Q: What does rev-vdW-DF2 give for antiperovskite Fe₃AlC?
A: The D(E) averaged from about 0.2 eV below to about 0.2 eV above E_F is 1.003 states/eV per atom, the degree of spin polarisation around E_F is -53.72 % and the largest local magnetic moment (spin contribution) is 1.065 Bohr magnetons.

Q: What does r²SCAN give for B3PSb2 (I-4m2) (remark: doubtful: it includes the strain energy of another functional's geometry)?
A: The E_form is 0.19 eV atom⁻¹.

Task: estimate the r²SCAN result for magnesium germanium nitride (P3m1).
Answer: cell volume per atom 11.9 Å^3/atom

Task: estimate the r²SCAN result for InGa₂B₃N₆ (P3m1) (remark: doubtful: it includes the strain energy of another functional's geometry).
Answer: E_form -0.28 eV atom⁻¹